DFT (PBEsol) run on InNaO (P4/mmm) finished: ΔH_f = -0.96 eV/atom
MACE-MPA-0 (machine-learned potential) run on BiLiO3 (R-3) finished: ΔH_f = -1.34 eV/atom
revPBE run on Fe2O6PbTi (R3) (remark: doubtful: it includes the strain energy of another functional's geometry) finished: ΔH_f = -1.51 eV/atom
DFT (PBEsol) run on NbRu2Ti (P4/mmm) finished: ΔH_f = -0.48 eV/atom